Computed values

Compound  System  Functional  Remark  Defect charge q stable over the whole SnO bandgap [e]
interstitial H near the interface of amorphous Al2O3 on SnO(001)  0.2 Å deep on the SnO side of interface 1, q = +1 bonds to 1 O, q = -1 bonds to 1 Sn  HSE06+D3(BJ)  one site in one model; shallow levels aren't counted  1